DFT results

When Br2 Cl1 Cs2 Hg2 I3 (Pm) is calculated with PBEsol (remark: doubtful), the hole effective mass (harmonic mean over directions) is 2.038 m_e.
When Br2 Ca1 Hg1 (R-3m) is calculated with r²SCAN, the hole effective mass (harmonic mean over directions) is 1.423 m_e.
When As2 Ba2 Mg2 O1 (I4/mmm) is calculated with PBEsol (remark: doubtful: the gap is so narrow that the bands may be inverted), the hole effective mass (harmonic mean over directions) is 0.366 m_e.
We ran PBEsol on BaSnN2 (I-42d) and found that its hole effective mass (harmonic mean over directions) is 1.232 m_e, its Hill-averaged shear modulus G_H is 32.13 GPa, its Hill-averaged Young's modulus is 85.77 GPa, its elastic modulus C11 is 196.1 GPa and its elastic modulus C12 is 67.61 GPa.
When Ac1 Na2 S1 Te3 Y1 (Pm) is calculated with PBEsol, the hole effective mass (harmonic mean over directions) is 0.434 m_e, the Hill-averaged shear modulus G_H is 15.75 GPa, the Hill-averaged Young's modulus is 39.02 GPa, the frequency of the highest optical mode at Γ in the computed cell is 216.9 cm⁻¹, the alloy formation enthalpy from the P2/m parent compounds Na2AcYS4 and Na2AcYTe4 is 32.43 meV/atom and the Poisson's ratio (Voigt–Reuss–Hill average) is 0.238.
When Ge1 K1 Sb1 (P3m1) is calculated with r²SCAN, the hole effective mass (harmonic mean over directions) is 0.249 m_e.
When S6 Sb3 Sc1 (R-3) is calculated with r²SCAN, the hole effective mass (harmonic mean over directions) is 0.992 m_e and the frequency of the highest optical mode at Γ in the computed cell is 381.0 cm⁻¹.
We ran MVS on As2 Cu2 Ga4 S3 Se1 (C2) and found that its hole effective mass (harmonic mean over directions) is 0.443 m_e.
We ran HSE06 on Be3 Cd1 Se2 Te2 (Fmm2) and found that its hole effective mass (harmonic mean over directions) is 0.301 m_e.
We ran SCAN+rVV10 on gallium niobate (F-43m) (remark: doubtful) and found that its hole effective mass (harmonic mean over directions) is 3.858 m_e.
We ran PBEsol on Be1 Cd3 Te5 Zn1 (R3m) and found that its hole effective mass (harmonic mean over directions) is 0.208 m_e, its Hill-averaged shear modulus G_H is 17.48 GPa, its Hill-averaged Young's modulus is 46.42 GPa, its elastic modulus C11 is 67.82 GPa and its elastic modulus C12 is 31.14 GPa.
When Cl4 Ga1 S1 Ta1 (C2) is calculated with r²SCAN+rVV10, the hole effective mass (harmonic mean over directions) is 0.637 m_e.
When K1 La1 Rb1 S2 Te2 Y1 (P2/m) is calculated with r²SCAN, the hole effective mass (harmonic mean over directions) is 0.450 m_e and the frequency of the highest optical mode at Γ in the computed cell is 222.4 cm⁻¹.
When Cs1 Sc1 Se1 Te1 (R3m) is calculated with PBEsol, the hole effective mass (harmonic mean over directions) is 0.366 m_e, the Hill-averaged shear modulus G_H is 20.39 GPa, the Hill-averaged Young's modulus is 51.52 GPa, the elastic modulus C11 is 59.62 GPa and the elastic modulus C12 is 22.62 GPa.
We ran r²SCAN on Al4 In1 P3 Sb2 (R3m) and found that its hole effective mass (harmonic mean over directions) is 0.257 m_e.
We ran r²SCAN on Al2 In3 P3 Sb2 (Imm2) and found that its hole effective mass (harmonic mean over directions) is 0.301 m_e and its frequency of the highest optical mode at Γ in the computed cell is 406.9 cm⁻¹.
When H2 K2 S1 (C2/c) is calculated with LDA (remark: doubtful), the hole effective mass (harmonic mean over directions) is 2.661 m_e.
When Hg1 Mg1 P4 Si2 (I-4) is calculated with PBEsol (remark: doubtful), the hole effective mass (harmonic mean over directions) is 0.367 m_e.
When SnPt3S8 (P-3m1) is calculated with r²SCAN+rVV10, the hole effective mass (harmonic mean over directions) is 1.892 m_e.
When AlPSiSe (P3m1) is calculated with SCAN+rVV10, the hole effective mass (harmonic mean over directions) is 0.447 m_e.
When Cs1 O8 S2 Y1 (P-3m1) is calculated with r²SCAN (remark: doubtful), the hole effective mass (harmonic mean over directions) is 4.070 m_e.
We ran PBEsol on Cs1 F6 Rb1 Sn2 (Amm2) and found that its hole effective mass (harmonic mean over directions) is 0.745 m_e, its Hill-averaged shear modulus G_H is 6.13 GPa, its Hill-averaged Young's modulus is 16.25 GPa, its Poisson's ratio (Voigt–Reuss–Hill average) is 0.325 and its aggregate compressional wave velocity V_P is 2.373 km s⁻¹.
When Cs2 In1 O4 Tl1 (P2/m) is calculated with WC (remark: doubtful), the hole effective mass (harmonic mean over directions) is 1.105 m_e.
When Co4 Sb4 Se3 Te1 (R3) is calculated with r²SCAN, the hole effective mass (harmonic mean over directions) is 0.381 m_e and the frequency of the highest optical mode at Γ in the computed cell is 283.1 cm⁻¹.
We ran LDA on MgCdHg2Te4 (I-42m) (remark: doubtful: the gap is so narrow that the bands may be inverted) and found that its hole effective mass (harmonic mean over directions) is 0.074 m_e.
We ran r²SCAN+D3(BJ)-ATM on Bi3 O2 Sb1 Se4 (Cm) and found that its hole effective mass (harmonic mean over directions) is 0.688 m_e.
When In3 P1 Se2 Te2 Zn1 (P1) is calculated with LDA, the hole effective mass (harmonic mean over directions) is 0.156 m_e.
When Al3 Cu3 Se8 Si1 (P-4) is calculated with WC, the hole effective mass (harmonic mean over directions) is 0.528 m_e.
We ran r²SCAN on InGa3Al2P6 (P3m1) and found that its hole effective mass (harmonic mean over directions) is 0.370 m_e.
When As4 Mg2 Si1 Sn1 (I-4) is calculated with PBEsol+D3(BJ), the hole effective mass (harmonic mean over directions) is 0.260 m_e.
We ran r²SCAN+D3(BJ) on Hf1 N2 Zn1 (I-42d) (remark: doubtful) and found that its hole effective mass (harmonic mean over directions) is 1.080 m_e.
We ran OFR2 on Cd1 Mg2 S5 Zn2 (I-4m2) and found that its hole effective mass (harmonic mean over directions) is 0.600 m_e.